Calculated properties

| Crystal | Space group | System | Theory | Remark | Result |
|---|---|---|---|---|---|
| MgGa2Se2Te2 | #5 | - | DFT-PBEsol | - | electron effective mass m* 0.16 m_e |
| NaSr2InBr6 | #146 | neutral Br monovacancy (V_Br) (site 2 of 2), 30-atom cell | DFT (LDA) | - | theoretical largest spacing between adjacent energy levels near the Fermi level 2.433 eV; theoretical energy gap between occupied and unoccupied states 0.280 eV |
| VNi | P4/nmm | (110) surface, 10.4 Å film | DFT-r2SCAN | - | work function 4.75 eV |
| V2NbTa2C5 | #139 | - | DFT-PBEsol | - | c33 710.8 GPa; c44 176.7 GPa; Hill-averaged Poisson ratio 0.226; longitudinal wave speed c_L in a polycrystal 7.821 km/s; transverse acoustic velocity v_T in polycrystalline form 4.655 km/s; Debye temperature (elastic) 707.5 K |
| Cd6HgS5Se2 | #160 | neutral S monovacancy (V_S) (site 2 of 5), 42-atom cell, from the pure elements | vdW-DF3-opt1 | doubtful: it includes the strain energy of another functional's geometry | formation energy E_f 2.93 eV |
| Mg2PdAu8 | #12 | (110)-oriented surface, 3.9 Å film | DFT-HSE06 | - | theoretical VBM–CBM gap 0.00 eV |
| Cu2Ag4Au2Al | #8 | - | PET-OMat-S (machine-learned potential) | - | shear modulus (VRH average) 22.69 GPa; VRH-averaged elastic modulus E 63.67 GPa; highest zone-center phonon frequency of the computed cell 226.9 1/cm; mixing energy relative to Ag4Au4Al and Cu4Ag4Al in the Cm structure -6.961 meV/atom; Hill-averaged Poisson ratio 0.403; longitudinal wave speed c_L in a polycrystal 3.537 km/s |
| Nb2CoRuAl | #15 | - | DFT-PBEsol | - | formation energy per atom -0.22 eV/atom |